## rhombohedral ordered Ba0.75Sr0.25O (space group R3m, rhombohedral)
HSE06 results
magnetization M: 0.00 μ_B/atom

## rhombohedral Pb8NiSi6O21 (space group R-3c, rhombohedral)
r2SCAN results
remark: the magnetic order is undecided
magnetization M: 0.00 μ_B/atom

## NaPtH3 (space group Cmcm)
r2SCAN results
magnetization M: 0.00 μ_B/atom

## orthorhombic Cd2InSbTe2 (space group Imm2, orthorhombic)
r2SCAN+rVV10 results
magnetization M: 0.00 μ_B/atom

## orthorhombic Be3I4Br2 (space group Pna21, orthorhombic)
HSE06+D3 results
magnetization M: 0.00 μ_B/atom

## tetragonal MgNiO2 (space group P4/mmm, tetragonal)
r2SCANh results
magnetization M: 0.00 μ_B/atom

## RuOBr2 (space group Immm)
vdW-DF-cx results
magnetization M: 0.00 μ_B/atom

## NiAl2O4 (space group Imma)
r2SCAN+U results
magnetization M: 0.00 μ_B/atom

## tetragonal CaCu2O2 (space group I41/amd, tetragonal)
r2SCAN results
magnetization M: 0.00 μ_B/atom

## hexagonal Zr2BeBN (space group P-6m2, hexagonal)
r2SCAN results
magnetization M: 0.00 μ_B/atom

## rhombohedral HfAs2S2 (space group R-3m, rhombohedral)
r2SCAN+rVV10 results
magnetization M: 0.00 μ_B/atom

## tetragonal Cs4CdZnSn2 (space group P42/m, tetragonal)
r2SCAN+rVV10 results
magnetization M: 0.00 μ_B/atom

## Pt6HfO8 (space group Fm-3m)
r2SCAN results
magnetization M: 0.00 μ_B/atom

## monoclinic PbCoSiO4 (space group P21, monoclinic)
r2SCAN+U results
remark: the magnetic order is undecided
magnetization M: 0.00 μ_B/atom

## monoclinic HfNbWO6(AsO4) (space group P2, monoclinic)
r2SCAN+rVV10 results
magnetization M: 0.00 μ_B/atom

## filled skutterudite CeFe4Sb12
r2SCAN results
magnetization M: 0.00 μ_B/atom